First-principles data

Q: What does hybrid DFT (HSE06) give for tetragonal Au4 Ba1 Pd2 (I4/mmm, No. 139)?
A: The density of states N(E) averaged over approximately EF ± 0.2 eV is 0.233 states/eV per atom.

Q: What does DFT (r2SCAN) give for cubic Cs1 F6 Ta1 (Fm-3m, No. 225) (remark: without LO-TO splitting)?
A: The highest-frequency Γ mode without LO–TO splitting is 690 cm⁻¹.

Task: estimate the hybrid DFT (HSE06) result for tetragonal Ag1 Ga1 Mg2 Te4 (I-42m, No. 121).
Answer: calculated band gap 2.14 eV

Q: What does hybrid DFT (HSE06) give for tetragonal Cu4 Fe1 S4 (I-42m, No. 121) (+3% axial strain in the [001] direction)?
A: The calculated band gap is 0.00 eV.

Q: What does hybrid DFT (HSE06) give for AcAgOTe (P4/nmm)?
A: The formation energy from the elements is -2.06 eV/atom.

Task: estimate the DFT (LDA) result for CuAg3Ge2S4Te2 (P1) (remark: doubtful: it includes the strain energy of another functional's geometry).
Answer: enthalpy of mixing ΔH_mix from the Imm2 end members Ag2GeS2Te and Cu2GeS2Te 0.130 meV per atom

Task: estimate the DFT (PBEsol) result for CdGaAlSTe3 (P1).
Answer: mean high-frequency relative permittivity 8.509 and long-wavelength index of refraction (isotropic average) 2.917

Q: What does DD-RSH-CAM give for rhombohedral ordered Mg0.5Hg0.5S (R-3m, No. 166)?
A: The calculated minimum direct band gap is 3.368 eV.